DFT results

| Crystal | Case | Functional | Remark | Result |
|---|---|---|---|---|
| H at an interstitial site in amorphous InGaZnO4 formed by cooling at 270 K/ps | 168-atom sample no. 2, Fermi level at the conduction band minimum, against ½H2 | HSE06 (relaxed in HSE06) | a learned potential made the glass; not checked against measurements; includes a lasting rearrangement of the glass | formation energy at the energetically preferred site for a hydroxyl beside a pair of trapped electrons, net charge -1 -0.27 eV |
| single Cu adatom on Ru(1 ML, pseudomorphic)/Mo(110) | - | transition-state theory on r²SCAN+rVV10 | not checked against measurements; the added element's arrangement is assumed | Γ_hop per path in the easiest direction at 25 °C 160 s⁻¹; Γ_hop per path in the easiest direction at 100 °C 19000 s⁻¹; Γ_hop per path in the easiest direction at 250 °C 4.6e+06 s⁻¹; Γ_hop per path in the easiest direction at 400 °C 9.7e+07 s⁻¹ |